DFT results

W<sub>2</sub>Au [I4/mmm]
functional: r2SCAN
near-Fermi-level density of states (DOS, window half-width ≈ 0.2 eV): 0.632 states/eV per atom
average electron speed at the Fermi level: 5.388 10⁵ m/s

SrAu<sub>3</sub>Al<sub>2</sub> [P6/mmm]
functional: r2SCAN
remark: doubtful
near-Fermi-level density of states (DOS, window half-width ≈ 0.2 eV): 0.346 states/eV per atom

MgCuSTe [P4/mmm]
functional: PBEsol+D3(BJ)
near-Fermi-level density of states (DOS, window half-width ≈ 0.2 eV): 0.394 states/eV per atom
average electron speed at the Fermi level: 5.676 10⁵ m/s

LuAg2 [P6/mmm], on the lattice of LuIn2
functional: r2SCAN
near-Fermi-level density of states (DOS, window half-width ≈ 0.2 eV): 0.680 states/eV per atom
average electron speed at the Fermi level: 5.928 10⁵ m/s

TiRh<sub>2</sub>Al<sub>5</sub> [Cm], with the lattice vectors of TiNi<sub>2</sub>Al<sub>5</sub>
functional: r²SCAN+rVV10
near-Fermi-level density of states (DOS, window half-width ≈ 0.2 eV): 0.487 states/eV per atom

Hf2Co6B [Fm-3m]
functional: PBEsol
near-Fermi-level density of states (DOS, window half-width ≈ 0.2 eV): 0.810 states/eV per atom
degree of spin polarisation around E<sub>F</sub>: 3.02 %
G<sub>VRH</sub>: 103.2 GPa
E<sub>Hill</sub>: 267.6 GPa
single-crystal elastic constant C11: 337.3 GPa
single-crystal elastic constant C12: 160.2 GPa

TiCoNi<sub>2</sub>Al<sub>4</sub> [P4/mmm]
functional: MS-B86bl
near-Fermi-level density of states (DOS, window half-width ≈ 0.2 eV): 0.517 states/eV per atom

UCoP<sub>2</sub> [P4/nmm]
functional: LDA+SOC
near-Fermi-level density of states (DOS, window half-width ≈ 0.2 eV): 1.833 states/eV per atom
highest spin magnetic moment among all atomic sites: 0.721 μ_B
maximum absolute site-resolved orbital moment m<sub>orb</sub>: 0.988 μ_B

V<sub>2</sub>CuGa [Ama2]
functional: PBEsol
near-Fermi-level density of states (DOS, window half-width ≈ 0.2 eV): 0.943 states/eV per atom

Mn2GeSn [P4/mmm]
functional: r2SCAN
remark: not the ground state
near-Fermi-level density of states (DOS, window half-width ≈ 0.2 eV): 0.663 states/eV per atom
average electron speed at the Fermi level: 3.808 10⁵ m/s
degree of spin polarisation around E<sub>F</sub>: -39.65 %
highest spin magnetic moment among all atomic sites: 2.783 μ_B

Ti<sub>4</sub>Mn<sub>3</sub>Pd [P4/mmm], uniaxially strained by -1.6% along [110]
functional: PBEsol
near-Fermi-level density of states (DOS, window half-width ≈ 0.2 eV): 0.700 states/eV per atom
degree of spin polarisation around E<sub>F</sub>: -20.71 %
highest spin magnetic moment among all atomic sites: 0.260 μ_B
E(ε) − E(0): 3.480 meV/atom
σ<sub>uniaxial</sub> (tensile > 0): -4.755 GPa

VHfNbS6 [R3]
functional: r²SCAN+D3(BJ)
near-Fermi-level density of states (DOS, window half-width ≈ 0.2 eV): 0.399 states/eV per atom
degree of spin polarisation around E<sub>F</sub>: 91.76 %
highest spin magnetic moment among all atomic sites: 1.540 μ_B

CuO<sub>2</sub>F [C222<sub>1</sub>], (001) in-plane biaxial strain of -3%
functional: HLE17
near-Fermi-level density of states (DOS, window half-width ≈ 0.2 eV): 0.202 states/eV per atom

Ti5MoRu4 [P4/mmm]
functional: BEEF-vdW
near-Fermi-level density of states (DOS, window half-width ≈ 0.2 eV): 0.569 states/eV per atom

Ni5Ga3 [Cmmm]
functional: r2SCAN
near-Fermi-level density of states (DOS, window half-width ≈ 0.2 eV): 0.463 states/eV per atom

MoReSe<sub>4</sub>, atomically thin sheet, +1% uniaxial strain along the shortest lattice vector
functional: WC
near-Fermi-level density of states (DOS, window half-width ≈ 0.2 eV): 0.462 states/eV per atom
E(ε) − E(0): 0.975 meV/atom
uniaxial stress as force per unit width (positive for tension): 0.891 N/m

Ta<sub>2</sub>TiBi [Cmcm]
functional: r2SCAN
near-Fermi-level density of states (DOS, window half-width ≈ 0.2 eV): 0.763 states/eV per atom

MnNi<sub>3</sub>S<sub>4</sub> [P-43m]
functional: PBEsol
near-Fermi-level density of states (DOS, window half-width ≈ 0.2 eV): 0.523 states/eV per atom

TiMoS<sub>4</sub> [P-6m2], (0001)-plane biaxial strain: +2%, cell clamped out of plane
functional: rev-vdW-DF2
near-Fermi-level density of states (DOS, window half-width ≈ 0.2 eV): 0.350 states/eV per atom
E(ε) − E(0): 9.999 meV/atom
average in-plane stress (tensile positive): 4.457 GPa

Ge<sub>7</sub>C [P-43m], (111) in-plane biaxial strain of -1.6%
functional: TPSS
near-Fermi-level density of states (DOS, window half-width ≈ 0.2 eV): 0.079 states/eV per atom

TiV2NiSi2 [R-3m]
functional: MS1
remark: doubtful: the average over energy may be far from the value at the Fermi level itself, and can even change the other way
near-Fermi-level density of states (DOS, window half-width ≈ 0.2 eV): 0.744 states/eV per atom

CrB-type ScSi [Cmcm], (100) in-plane biaxial strain of +3%
functional: rSCAN
near-Fermi-level density of states (DOS, window half-width ≈ 0.2 eV): 0.537 states/eV per atom
average electron speed at the Fermi level: 4.338 10⁵ m/s

ZrVS<sub>3</sub>Se [Pm], uniaxially strained by -0.75% along [010]
functional: vdW-DF
near-Fermi-level density of states (DOS, window half-width ≈ 0.2 eV): 0.500 states/eV per atom
degree of spin polarisation around E<sub>F</sub>: 87.65 %
highest spin magnetic moment among all atomic sites: 1.159 μ_B

MnPt<sub>2</sub>Ga [Fm-3m]
functional: r2SCAN
near-Fermi-level density of states (DOS, window half-width ≈ 0.2 eV): 0.447 states/eV per atom
average electron speed at the Fermi level: 7.546 10⁵ m/s
degree of spin polarisation around E<sub>F</sub>: -16.92 %
highest spin magnetic moment among all atomic sites: 4.031 μ_B